First-principles data

* Lu2Te3 in C2/m: r²SCAN+D4 shear modulus μ 18 GPa, modulus of elasticity 44 GPa
* ReI3 in P2_1/m: r²SCAN+rVV10 shear modulus μ 8 GPa, modulus of elasticity 21 GPa
* PtTi9O20 in Cmmm: r²SCAN shear modulus μ 112 GPa, modulus of elasticity 290 GPa
* Sr5Ge2 in C2/c: r²SCAN shear modulus μ 14 GPa, modulus of elasticity 35 GPa
* Ir2VO6 in P42/mnm: r²SCAN shear modulus μ 111 GPa, modulus of elasticity 294 GPa
* Sr5Rh16O32 in Cm: r²SCAN shear modulus μ 38 GPa, modulus of elasticity 97 GPa
* Cu9O4 in R-3m: r²SCAN shear modulus μ 10 GPa, modulus of elasticity 29 GPa
* Sc2Ti11Mo8Pt3B24 in Pmmm: r²SCAN shear modulus μ 175 GPa, modulus of elasticity 425 GPa
* NaCa3AlAs2Se2 in C2/c: r²SCAN+rVV10 shear modulus μ 34 GPa, modulus of elasticity 83 GPa
* CuSc23Se24S24 in P1: r²SCAN shear modulus μ 29 GPa, modulus of elasticity 75 GPa
* KCr3Ir2S8 in C2/m: r²SCAN shear modulus μ 39 GPa, modulus of elasticity 99 GPa
* Na2SrO2 in P-3m1: r²SCAN+rVV10 shear modulus μ 45 GPa, modulus of elasticity 111 GPa